Computed values

compound; system; theory; remark; result
amorphous In-Ga-Zn oxide (In:Ga:Zn = 1:3:2); O atom (neighbours Ga at 1.83 Å (which has 4 O), Zn at 1.95 Å (4 O), Zn at 1.95 Å (4 O)), defect-free, quenched sample 5, 1 eV broadening, energy scale calibrated to ZnO's measured peak; r2SCAN with a full core hole; "not checked against measurements; a learned potential made the glass"; "peak cross-section of the O K-edge absorption (1st of 3 peaks) 0.99 Mb; peak cross-section of the O K-edge absorption (2nd of 3 peaks) 0.94 Mb; peak cross-section of the O K-edge absorption (3rd of 3 peaks) 0.51 Mb"
w-aluminium nitride; substitutional W impurity at the Al site (W_Al), charge +1, spin 1, about C3v symmetry, nucleus: N with 3 Al at 1.91 Å and 1 W at 2.09 Å, 2.09 Å from the atom with the most spin; PBEsol on HSE06 geometries; -; "isotropic ¹⁴N hyperfine coupling a -2.50 MHz; axial ¹⁴N hyperfine coupling b (A∥ = a + 2b) -1.16 MHz; quadrupole coupling eQVzz/h of ¹⁴N 0.86 MHz; net spin on the atom (in its Voronoi cell) 0.107 electrons"
vapor-phase conversion of Ta(CH₃O)₅ and AlCl₃ into Ta(CH₃O)₄Cl and Al(CH₃O)Cl₂ by exchange of ligands; -; transition-state theory with Eckart tunneling on PBE0-D3(BJ)//ωB97X-D3(BJ); "not checked against measurements; in ωB97M-V at 300 °C it's limited by collisions, so only an upper bound; overstated, as the saddle lies below the reactants; the pair may be trapped as a complex"; "log10 of the rate constant in cm³ molecule⁻¹ s⁻¹ (100 °C, high-pressure limit) -9.6; log10 of the rate constant in cm³ molecule⁻¹ s⁻¹ (200 °C, high-pressure limit) -9.6; log10 of the rate constant in cm³ molecule⁻¹ s⁻¹ (300 °C, high-pressure limit) -9.6; log10 of the rate constant in cm³ molecule⁻¹ s⁻¹ (400 °C, high-pressure limit) -9.5"
amorphous In-Ga-Zn oxide (In:Ga:Zn = 5:1:3); "In atom (bonded to 5 O; 3.79 Å from the defect) at an O vacancy holding one H (charge -1; as H on metal; the missing O was bonded to 4 In; nearest metals In at 1.7 Å, In at 1.8 Å, In at 2.2 Å, In at 2.4 Å and Zn at 3.2 Å)"; r2SCAN meta-GGA; "such values missed their lab check, which had only other elements; a learned potential made the glass; it may ionize in a larger cell; metals trap two of the electrons, and in HSE06 such forms are almost never as stable as charge +1"; "quadrupole coupling C_Q of ¹¹⁵In 115 MHz; field-gradient asymmetry η 0.44"